DFT-LDA run on antiparallel bilayer of CdI2-type CaCl2 on InSe in AbbA BaC stacking, bottom-up stacking notation, uppercase anions, strained into a commensurate 1×1 cell (remark: not checked against measurements) finished: valence band edge referenced to the upper vacuum level = -6.101 eV, conduction band minimum relative to the top vacuum level = -4.430 eV
scalar-relativistic CCSD(T) run on an isolated pair of neutral Ca and Mo atoms, lowest electronic state found, head-on collision, by centre-of-mass energy (remark: not checked against measurements) finished: minimum approach distance at an energy of 10 eV = 1.579 Å, minimum approach distance at an energy of 30 eV = 1.330 Å, minimum approach distance at an energy of 100 eV = 1.045 Å, minimum approach distance at an energy of 300 eV = 0.809 Å, minimum approach distance at an energy of 1000 eV = 0.571 Å, minimum approach distance at an energy of 3000 eV = 0.3908 Å
RPBE run on dizirconium silicide (I4/mcm, #140), vacancy-mediated Zr self-diffusion jump, jump vector (-0.32, -0.32, 0) in fractional coordinates, jump length 2.96 Å (remark: not checked against measurements; not relaxed in its magnetic state) finished: migration barrier = 0.74 eV
rev-vdW-DF2 run on reaction MoCl* + H* → Mo* + HCl* on Si-terminated tetragonal MoSi2(112) (remark: this method missed its lab check; no saddle was found on the path; the top lies below the separated reactants or products) finished: top of the proposed energy profile, referenced to the individually adsorbed reactants = 2.37 eV
r2SCAN meta-GGA run on near-interfacial V_O in an amorphous Al2O3/InGa3Zn2O8 bilayer, both layers amorphous, 5.1 Å into the amorphous Al2O3 from interface 2, total charge 0, reaction: the O vacancy + H2 → 2 H on its cations (remark: one path at one site in one model; the reactants have a lower arrangement; not checked against measurements) finished: barrier for the forward reaction = 0.79 eV, ΔE_rxn = -0.91 eV
rev-vdW-DF2 run on Ta(NtBu)(NEt2)3 adsorbed on bare Ir(111), molecularly adsorbed at 0.63 per nm² finished: shortest Ta_ads–Ir_surf bond distance = 2.56 Å
r2SCAN with semicore states run on InGaZnO4 (amorphous, low density, 5.24 g/cm³), Ga atom (bonded to 4 O at 1.82 to 1.89 Å) (the 3rd highest in coupling of 3 such), quenched structure 7, no defects (remark: such values missed their lab check; a learned potential made the glass) finished: ⁷¹Ga QCC (C_Q) = -18.7 MHz
r2SCAN with HSE06 band edges run on cubic Sc2O3 (Ia-3), interstitial F, in the growth that favours it most, with chemical potentials relative to the elements of -3.14 eV for F (remark: a lower state may be missing; not checked against measurements) finished: E_f(q = -1, E_F = E_VBM) = 3.32 eV, defect formation energy E^f for a mid-gap Fermi level = 0.47 eV
ωB97X-D3(BJ) run on TS of the protolysis TaCl5(g) + N2H4(g) → Ta(NH2NH)Cl4(g) + HCl(g), singlet channel, step 2 out of 2 finished: r(Ta–Cl) of the scissile bond = 4.31 Å, Ta-Cl Mayer bond order (bond broken by the reaction) = 0.04, r(H–N) of the scissile bond = 1.18 Å, H-N Mayer bond order (bond broken by the reaction) = 0.57, Ta–N distance (bond formed in the reaction) = 2.13 Å, Ta-N Mayer bond order (bond formed by the reaction) = 1.23
r2SCAN with HSE06 band edges run on cuprite copper(I) oxide, Gd dopant on a Cu site (GdCu), dopant-favourable growth limit, (Δμ_Gd, Δμ_Cu) = (-7.02, 0) eV with respect to the elements (remark: not converged with the cell's size; the guest's 4f shell is frozen; not checked against measurements) finished: E_f(q = +2, E_F = E_VBM) = 1.84 eV, defect formation energy E^f for a mid-gap Fermi level = 3.87 eV
HSE06 hybrid DFT run on alpha-quartz silica, vacancy on the Si sublattice (VSi), overall spin moment 1 μB when the defect charge is -3, 0 μB when it is -4, metastable arrangement when it is -4 (remark: an unsure charge correction) finished: mass-weighted displacement ΔQ between charge states -3 and -4 = 6.13 amu^½ Å, ΔR_max between charge states -3 and -4 = 0.92 Å
r2SCAN+rVV10//rev-vdW-DF2 run on the reaction Cu(cod)* → Cu(cyclo[CH2CH2CHCHCH2CHCHCH])* + H* on Al-terminated θ-CuAl2(001), cod: 1,5-cyclooctadiene (remark: this method puts whole depositions too far uphill) finished: reaction energy for separately adsorbed reactants and products = 0.26 eV